First-principles data

monoclinic Ge6S2Te3Se (space group #8) | GGA-PBEsol | electron band mass: 0.17 m_e
monoclinic YInSb2S8 (space group #12) | HSE06+D3(BJ) | electron band mass: 0.49 m_e
rhombohedral ScGaO3 (space group #167) | r²SCAN | electron band mass: 1.46 m_e
Ag2HgSiOTe3 (space group Cm) | r²SCAN | electron band mass: 0.15 m_e
rhombohedral RbBiOTe (space group #160) | r2SCAN+rVV10 | electron band mass: 0.28 m_e
Lu2TaBiO8 (space group C2) | TASK | electron band mass: 1.30 m_e
Ba6MgZnS8 (space group R32) | GGA-PBEsol | electron band mass: 0.87 m_e
tetragonal Rb2PoI6 (space group #87) | LAK | electron band mass: 0.54 m_e